Q: What does RPBE//rev-vdW-DF2 give for CH3C(O)NCH2 on the (111) surface of rhodium (remark: the same calculation in rev-vdW-DF2 missed its lab check on binding energies)?
A: The harmonic ΔG_ads at 200 °C, 10 Pa is 0.40 eV, the harmonic ΔG_ads at 300 °C, 10 Pa is 0.71 eV and the harmonic ΔG_ads at 400 °C, 10 Pa is 1.01 eV.

Q: What does RPBE//rev-vdW-DF2 give for AlF2I/CoAl(110) with mixed Al/Co termination (remark: the same calculation in rev-vdW-DF2 missed its lab check on binding energies; a pose with a barely broken bond is lower; some starts fell apart, so it may be short-lived)?
A: The harmonic ΔG_ads at 200 °C, 10 Pa is 0.25 eV, the harmonic ΔG_ads at 300 °C, 10 Pa is 0.53 eV and the harmonic ΔG_ads at 400 °C, 10 Pa is 0.80 eV.

Task: estimate the RPBE//rev-vdW-DF2 result for N2H4 on the (110) surface of tungsten (remark: the same calculation in rev-vdW-DF2 missed its lab check on binding energies).
Answer: harmonic ΔG_ads at 200 °C, 10 Pa 0.27 eV, harmonic ΔG_ads at 300 °C, 10 Pa 0.53 eV and harmonic ΔG_ads at 400 °C, 10 Pa 0.79 eV

Task: estimate the RPBE//rev-vdW-DF2 result for Rh(acac)(CO)2 adsorbed on Si-terminated MnP-type RhSi(011) (axes b < a < c) (acac: acetylacetonate) (remark: the same calculation in rev-vdW-DF2 missed its lab check on binding energies).
Answer: harmonic ΔG_ads at 200 °C, 10 Pa 0.51 eV, harmonic ΔG_ads at 300 °C, 10 Pa 0.80 eV and harmonic ΔG_ads at 400 °C, 10 Pa 1.09 eV